compound  system  method  remark  result
bare TiN(100) surface  reaction Ru(EtCp)2 → C14H17Ru* + H* (by C-H scission, on the surface's metal atoms; Ru(EtCp)2 = bis(ethylcyclopentadienyl)ruthenium) at a full inhibitor layer of 1,3-dimethylimidazol-2-ylidene (bound by IMe → C5H7N2* + ½ H2; 3.4 per nm²), in-plane cell area 1.78 nm², pressure of the gas 10 Pa  transition-state theory on r2SCAN+rVV10  not checked against measurements; with estimated vibrations  log10 of the reaction probability per impingement at T = 250 °C -16.1
the gas-phase abstraction Ir(MeCp)(chd) + CH3 → Ir(cyclo[C(CH2)CHCHCHCH])(chd) + CH4  chd: 1,3-cyclohexadiene  transition-state theory with Eckart tunneling on ωB97M-V//ωB97X-D3(BJ)  not checked against measurements  base-10 logarithm of the high-pressure-limit probability of reaction per collision at 100 °C -10.1; base-10 logarithm of the high-pressure-limit probability of reaction per collision at 200 °C -9.1; base-10 logarithm of the high-pressure-limit probability of reaction per collision at 300 °C -8.4; base-10 logarithm of the high-pressure-limit probability of reaction per collision at 400 °C -7.8
gas-phase reaction HfCl4 + SiH3OH → Hf(OSiH3)Cl3 + HCl  second reactant: a molecular model of a lone silanol, in its smallest model; surface modeled: silica  transition-state theory with Eckart tunneling on ωB97M-V//ωB97X-D3(BJ)  not checked against measurements  base-10 logarithm of the high-pressure-limit probability of reaction per collision at 100 °C -4.2; base-10 logarithm of the high-pressure-limit probability of reaction per collision at 200 °C -4.4; base-10 logarithm of the high-pressure-limit probability of reaction per collision at 300 °C -4.5; base-10 logarithm of the high-pressure-limit probability of reaction per collision at 400 °C -4.5
gas-phase formation of GeCl3CH2CH3 and Al(C2H5)2Cl from GeCl4 and Al(C2H5)3 via ligand exchange  -  transition-state theory with Eckart tunneling on ωB97M-V//ωB97X-D3(BJ)  not checked against measurements  base-10 logarithm of the high-pressure-limit probability of reaction per collision at 100 °C -12.8; base-10 logarithm of the high-pressure-limit probability of reaction per collision at 200 °C -11.4; base-10 logarithm of the high-pressure-limit probability of reaction per collision at 300 °C -10.5; base-10 logarithm of the high-pressure-limit probability of reaction per collision at 400 °C -9.9
clean W(110)  reaction Mo(C6H6)2 → C12H11Mo* + H* (by C-H scission) at a full inhibitor layer of acetylacetone (enol) (bound by Hacac → C5H7O2* + ½ H2; 2.7 per nm²), less one molecule per cell,, in-plane cell area 1.48 nm², pressure of the gas 10 Pa  transition-state theory on rev-vdW-DF2//r2SCAN+rVV10  not checked against measurements; a spectator ligand has slipped on or left its metal; a structure isn't fully relaxed; other bonds change too; with estimated vibrations  log10 of the reaction probability per impingement at T = 250 °C 0.0
gas-phase formation of HfCl3I and SiH2ClI from HfCl4 and SiH2I2 via ligand exchange  -  transition-state theory with Eckart tunneling on ωB97M-V//ωB97X-D3(BJ)  not checked against measurements  base-10 logarithm of the high-pressure-limit probability of reaction per collision at 100 °C -16.7; base-10 logarithm of the high-pressure-limit probability of reaction per collision at 200 °C -14.3; base-10 logarithm of the high-pressure-limit probability of reaction per collision at 300 °C -12.7; base-10 logarithm of the high-pressure-limit probability of reaction per collision at 400 °C -11.6
gas-phase formation of W(SiH3)Cl4 and HCl from WCl5 and SiH4 by silylation  -  transition-state theory with Eckart tunneling on ωB97M-V//ωB97X-D3(BJ)  not checked against measurements; strong spin-orbit coupling is left out  base-10 logarithm of the high-pressure-limit probability of reaction per collision at 100 °C -19.7; base-10 logarithm of the high-pressure-limit probability of reaction per collision at 200 °C -16.3; base-10 logarithm of the high-pressure-limit probability of reaction per collision at 300 °C -14.0; base-10 logarithm of the high-pressure-limit probability of reaction per collision at 400 °C -12.4
amorphous Si3N4 with 4.3 NH2 and 4.3 NH per 100 Å² of surface  reaction [C5H7O2]* + Mo(NtBu)2(NMe2)2 → NMe2* + [C5H7O2]Mo(NtBu)2(NMe2) (Mo(NtBu)2(NMe2)2 = bis(tert-butylimido)bis(dimethylamido)molybdenum) at a full inhibitor layer of acetylacetone (enol) (bound by Hacac + NH2* → C5H7O2* + NH3; 3.4 per nm²), in-plane cell area 1.16 nm², pressure of the gas 10 Pa  transition-state theory on optB88-vdW//r2SCAN+rVV10  not checked against measurements; from a constrained structure, not a true saddle; its edge-sharing tetrahedra may be unusually reactive; one patch of a glass that a learned potential made; the slab has a lower form; with estimated vibrations  log10 of the reaction probability per impingement at T = 250 °C -53.2
gas-phase ligand exchange SiH3N(CH3)2 + SiH3N(CH3)2 → SiH2(N(CH3)2)2 + SiH4  -  transition-state theory with Eckart tunneling on ωB97M-V//ωB97X-D3(BJ)  not checked against measurements  base-10 logarithm of the high-pressure-limit probability of reaction per collision at 100 °C -16.9; base-10 logarithm of the high-pressure-limit probability of reaction per collision at 200 °C -14.8; base-10 logarithm of the high-pressure-limit probability of reaction per collision at 300 °C -13.4; base-10 logarithm of the high-pressure-limit probability of reaction per collision at 400 °C -12.4
amorphous WO3 slab with a surface OH density of 4.1 per nm², modeling the native oxide on tungsten  reaction O-H* + Ru(EtCp)2 → O-Ru(EtCp)* + EtCpH (Ru(EtCp)2 = bis(ethylcyclopentadienyl)ruthenium) at a full inhibitor layer of butylphosphonic acid (bound by BuPO3H2 + OH* → PC4H10O3* + H2O; 1.4 per nm²), in-plane cell area 1.46 nm², pressure of the gas 10 Pa  transition-state theory on optB88-vdW//r2SCAN+rVV10  not checked against measurements; an upper limit; from a constrained structure, not a true saddle; one patch of a glass that a learned potential made; with estimated vibrations  log10 of the reaction probability per impingement at T = 250 °C -5.5
gas-phase formation of TiBr3I and SiH2BrI from TiBr4 and SiH2I2 via ligand exchange  -  transition-state theory with Eckart tunneling on ωB97M-V//ωB97X-D3(BJ)  not checked against measurements  base-10 logarithm of the high-pressure-limit probability of reaction per collision at 100 °C -20.4; base-10 logarithm of the high-pressure-limit probability of reaction per collision at 200 °C -17.2; base-10 logarithm of the high-pressure-limit probability of reaction per collision at 300 °C -15.2; base-10 logarithm of the high-pressure-limit probability of reaction per collision at 400 °C -13.7
gas-phase silylation Ru(C2H5)Cp(CO)2 + SiH4 → Ru(SiH3)Cp(CO)2 + C2H6  -  transition-state theory with Eckart tunneling on ωB97M-V//ωB97X-D3(BJ)  not checked against measurements; part of the path wasn't followed, so the barrier may be higher  base-10 logarithm of the high-pressure-limit probability of reaction per collision at 100 °C -26.3; base-10 logarithm of the high-pressure-limit probability of reaction per collision at 200 °C -21.6; base-10 logarithm of the high-pressure-limit probability of reaction per collision at 300 °C -18.4; base-10 logarithm of the high-pressure-limit probability of reaction per collision at 400 °C -16.2
gas-phase reaction CH3CH2SH + Si(OCH3)(OSiH3)3 → Si(OH)(OSiH3)3 + CH3CH2SCH3  second reactant: a molecular model of a methoxy group; surface modeled: silica  transition-state theory with Eckart tunneling on ωB97M-V//ωB97X-D3(BJ)  not checked against measurements  base-10 logarithm of the high-pressure-limit probability of reaction per collision at 100 °C -46.7; base-10 logarithm of the high-pressure-limit probability of reaction per collision at 200 °C -38.3; base-10 logarithm of the high-pressure-limit probability of reaction per collision at 300 °C -32.8; base-10 logarithm of the high-pressure-limit probability of reaction per collision at 400 °C -28.9
oxidative addition reaction Pt(CH2CHCH2)2 + H2 → PtH2(CH2CHCH2)2 in the gas phase  -  transition-state theory with Eckart tunneling on ωB97M-V//ωB97X-D3(BJ)  this method missed its lab check on rates; may be far slower at low pressure  base-10 logarithm of the high-pressure-limit probability of reaction per collision at 100 °C -13.8; base-10 logarithm of the high-pressure-limit probability of reaction per collision at 200 °C -11.5; base-10 logarithm of the high-pressure-limit probability of reaction per collision at 300 °C -10.1; base-10 logarithm of the high-pressure-limit probability of reaction per collision at 400 °C -9.1
gas-phase reaction Ru(C2H5)Cp(CO) + SiH3NHSiH3 → RuH(N(SiH3)2)(C2H5)Cp(CO)  second reactant: a molecular model of an imide bridge; surface modeled: silicon nitride  transition-state theory with Eckart tunneling on ωB97M-V//ωB97X-D3(BJ)  not checked against measurements  base-10 logarithm of the high-pressure-limit probability of reaction per collision at 100 °C -16.7; base-10 logarithm of the high-pressure-limit probability of reaction per collision at 200 °C -14.6; base-10 logarithm of the high-pressure-limit probability of reaction per collision at 300 °C -13.2; base-10 logarithm of the high-pressure-limit probability of reaction per collision at 400 °C -12.2
gas-phase abstraction reaction of SiF4 with SiH3 to give SiF3 and SiH3F  -  transition-state theory with Eckart tunneling on ωB97M-V//ωB97X-D3(BJ)  -  base-10 logarithm of the high-pressure-limit probability of reaction per collision at 100 °C -19.7; base-10 logarithm of the high-pressure-limit probability of reaction per collision at 200 °C -16.2; base-10 logarithm of the high-pressure-limit probability of reaction per collision at 300 °C -13.9; base-10 logarithm of the high-pressure-limit probability of reaction per collision at 400 °C -12.3
clean Mo(110)  reaction [C4H9O3P]H* + MoCl5 → [C4H9O3P]MoCl4* + HCl at a full inhibitor layer of butylphosphonic acid (bound by BuPO3H2 → PC4H10O3* + ½ H2; 5.9 per nm²), in-plane cell area 1.54 nm², pressure of the gas 10 Pa  transition-state theory on r2SCAN+rVV10  not checked against measurements; each molecule is taken to wait as the bound ion; from a constrained structure, not a true saddle; with estimated vibrations  log10 of the reaction probability per impingement at T = 400 °C -30.3
amorphous Al2O3 with 7.2 OH per nm²  reaction O-H* + Hf(NEtMe)4 → O-Hf(NEtMe)3* + HNEtMe (Hf(NEtMe)4 = tetrakis(ethylmethylamido)hafnium), 2.22 nm² cell, gas at 10 Pa  transition-state theory on HSE06-D3(BJ)//r2SCAN+rVV10  r2SCAN+rVV10 missed its lab check on sticking probabilities; an upper limit; no saddle was found; one patch of a glass that a learned potential made; the slab has a lower form; with estimated vibrations  log10 of the reaction probability per impingement at T = 250 °C 0.0
the gas-phase reaction Si(CH3)3(N(CH3)2) + Si(NH2)(OSiH3)3 → Si(CH3)3(NHSi(OSiH3)3) + HN(CH3)2  second reactant: a molecular model of an amino group on oxide; surface modeled: silicon oxynitride  transition-state theory with Eckart tunneling on ωB97M-V//ωB97X-D3(BJ)  not checked against measurements  base-10 logarithm of the high-pressure-limit probability of reaction per collision at 100 °C -22.5; base-10 logarithm of the high-pressure-limit probability of reaction per collision at 200 °C -19.5; base-10 logarithm of the high-pressure-limit probability of reaction per collision at 300 °C -17.6; base-10 logarithm of the high-pressure-limit probability of reaction per collision at 400 °C -16.2
gas-phase protolysis CoCp(CO)2 + HI → CoI(CO)2 + CpH  -  transition-state theory with Eckart tunneling on ωB97M-V//ωB97X-D3(BJ)  this method missed its lab check on rates; needs a change of spin, so may be far slower  decadic logarithm of the limiting high-pressure reaction probability per collision for the S = 1 pathway at 100 °C -11.0; decadic logarithm of the limiting high-pressure reaction probability per collision for the S = 1 pathway at 200 °C -9.3; decadic logarithm of the limiting high-pressure reaction probability per collision for the S = 1 pathway at 300 °C -8.2; decadic logarithm of the limiting high-pressure reaction probability per collision for the S = 1 pathway at 400 °C -7.4
protonolysis reaction SiH2Cl2(g) + (CH3)3CNH2(g) → SiH2ClNHC(CH3)3(g) + HCl(g)  -  transition-state theory with Eckart tunneling on ωB97M-V//ωB97X-D3(BJ)  this method missed its lab check on rates  base-10 logarithm of the high-pressure-limit probability of reaction per collision at 100 °C -8.2; base-10 logarithm of the high-pressure-limit probability of reaction per collision at 200 °C -7.7; base-10 logarithm of the high-pressure-limit probability of reaction per collision at 300 °C -7.4; base-10 logarithm of the high-pressure-limit probability of reaction per collision at 400 °C -7.2
gas-phase reaction MoOF4 + Si(OH)2(OSiH3)2 → MoO(OSi(OH)(OSiH3)2)F3 + HF  second reactant: a molecular model of a geminal silanol; surface modeled: silica  transition-state theory with Eckart tunneling on ωB97M-V//ωB97X-D3(BJ) (ωB97X-V for some structures)  not checked against measurements  base-10 logarithm of the high-pressure-limit probability of reaction per collision at 100 °C -7.3; base-10 logarithm of the high-pressure-limit probability of reaction per collision at 200 °C -7.2; base-10 logarithm of the high-pressure-limit probability of reaction per collision at 300 °C -7.1; base-10 logarithm of the high-pressure-limit probability of reaction per collision at 400 °C -7.0
gas-phase formation of CH3N(CH3)SiH2SiCl3 and H2 from SiH3N(CH3)2 and SiHCl3 by silylation  -  transition-state theory with Eckart tunneling on ωB97M-V//ωB97X-D3(BJ)  not checked against measurements  base-10 logarithm of the high-pressure-limit probability of reaction per collision at 100 °C -36.2; base-10 logarithm of the high-pressure-limit probability of reaction per collision at 200 °C -29.9; base-10 logarithm of the high-pressure-limit probability of reaction per collision at 300 °C -25.8; base-10 logarithm of the high-pressure-limit probability of reaction per collision at 400 °C -22.8
gas-phase reaction HfI4 + SiCl(OSiH3)3 → HfClI3 + SiI(OSiH3)3  second reactant: a molecular model of a chloride; surface modeled: silica  transition-state theory with Eckart tunneling on ωB97M-V//ωB97X-D3(BJ)  not checked against measurements; another of the model's groups binds in the highest saddle, which may lie too low  base-10 logarithm of the high-pressure-limit probability of reaction per collision at 100 °C -16.3; base-10 logarithm of the high-pressure-limit probability of reaction per collision at 200 °C -14.5; base-10 logarithm of the high-pressure-limit probability of reaction per collision at 300 °C -13.3; base-10 logarithm of the high-pressure-limit probability of reaction per collision at 400 °C -12.4
insertion reaction SiH2Cl2 + SiF2 → SiH2ClSiClF2 in the gas phase  -  transition-state theory with Eckart tunneling on ωB97M-V//ωB97X-D3(BJ)  this method missed its lab check on rates; may be far slower at low pressure  base-10 logarithm of the high-pressure-limit probability of reaction per collision at 100 °C -14.6; base-10 logarithm of the high-pressure-limit probability of reaction per collision at 200 °C -12.6; base-10 logarithm of the high-pressure-limit probability of reaction per collision at 300 °C -11.3; base-10 logarithm of the high-pressure-limit probability of reaction per collision at 400 °C -10.3
protonolysis reaction WOCl4(g) + CH3OH(g) → WO(CH3O)Cl3(g) + HCl(g)  -  transition-state theory with Eckart tunneling on ωB97M-V//ωB97X-D3(BJ)  this method missed its lab check on rates  base-10 logarithm of the high-pressure-limit probability of reaction per collision at 100 °C -4.4; base-10 logarithm of the high-pressure-limit probability of reaction per collision at 200 °C -4.5; base-10 logarithm of the high-pressure-limit probability of reaction per collision at 300 °C -4.6; base-10 logarithm of the high-pressure-limit probability of reaction per collision at 400 °C -4.6
protonolysis reaction MoF5(g) + HI(g) → MoF4I(g) + HF(g)  -  transition-state theory with Eckart tunneling on ωB97M-V//ωB97X-D3(BJ)  this method missed its lab check on rates  base-10 logarithm of the high-pressure-limit probability of reaction per collision at 100 °C -6.7; base-10 logarithm of the high-pressure-limit probability of reaction per collision at 200 °C -6.2; base-10 logarithm of the high-pressure-limit probability of reaction per collision at 300 °C -5.8; base-10 logarithm of the high-pressure-limit probability of reaction per collision at 400 °C -5.5
the gas-phase reaction Al(CH3CH(CH3)O)(CH3)2 + cyclo[OSiH2OSiH2OSiH2] → Al(OSiH2OSiH2OSiH2OCH(CH3)2)(CH3)2  second reactant: a molecular model of a siloxane ring of three Si; surface modeled: silica  transition-state theory with Eckart tunneling on ωB97M-V//ωB97X-D3(BJ)  not checked against measurements; overstated, as the saddle lies below the reactants  base-10 logarithm of the high-pressure-limit probability of reaction per collision at 100 °C 0.0; base-10 logarithm of the high-pressure-limit probability of reaction per collision at 200 °C 0.0; base-10 logarithm of the high-pressure-limit probability of reaction per collision at 300 °C -0.3; base-10 logarithm of the high-pressure-limit probability of reaction per collision at 400 °C -1.1
the gas-phase ligand exchange SiCl(CH3)3 + SiH3N(CH3)2 → SiCl(CH3)2(N(CH3)2) + SiH3CH3  -  transition-state theory with Eckart tunneling on ωB97M-V//ωB97X-D3(BJ)  not checked against measurements  base-10 logarithm of the high-pressure-limit probability of reaction per collision at 100 °C -31.5; base-10 logarithm of the high-pressure-limit probability of reaction per collision at 200 °C -26.5; base-10 logarithm of the high-pressure-limit probability of reaction per collision at 300 °C -23.1; base-10 logarithm of the high-pressure-limit probability of reaction per collision at 400 °C -20.8
the gas-phase abstraction SiH(CH3)3 + O → Si(CH3)3 + OH  -  transition-state theory with Eckart tunneling on ωB97M-V//ωB97X-D3(BJ)  a lower saddle may exist  base-10 logarithm of the high-pressure-limit probability of reaction per collision at 100 °C -1.3; base-10 logarithm of the high-pressure-limit probability of reaction per collision at 200 °C -1.5; base-10 logarithm of the high-pressure-limit probability of reaction per collision at 300 °C -1.6; base-10 logarithm of the high-pressure-limit probability of reaction per collision at 400 °C -1.7
O-atom transfer Co(CO)2(NO)(g) + N2O(g) → CoO(CO)2(NO)(g) + N2(g)  -  transition-state theory with Eckart tunneling on ωB97M-V//ωB97X-D3(BJ)  this method missed its lab check on rates; spin-contaminated; a lower saddle may exist; one step's saddle wasn't found in DFT; needs a change of spin, so may be far slower  decadic logarithm of the limiting high-pressure reaction probability per collision for the S = 1 pathway at 100 °C -18.1; decadic logarithm of the limiting high-pressure reaction probability per collision for the S = 1 pathway at 200 °C -14.9; decadic logarithm of the limiting high-pressure reaction probability per collision for the S = 1 pathway at 300 °C -12.9; decadic logarithm of the limiting high-pressure reaction probability per collision for the S = 1 pathway at 400 °C -11.4
gas-phase formation of Nb(SiH3)(CH3)3Cl and HCl from Nb(CH3)3Cl2 and SiH4 by silylation  -  transition-state theory with Eckart tunneling on ωB97M-V//ωB97X-D3(BJ)  not checked against measurements  base-10 logarithm of the high-pressure-limit probability of reaction per collision at 100 °C -28.1; base-10 logarithm of the high-pressure-limit probability of reaction per collision at 200 °C -22.9; base-10 logarithm of the high-pressure-limit probability of reaction per collision at 300 °C -19.4; base-10 logarithm of the high-pressure-limit probability of reaction per collision at 400 °C -16.9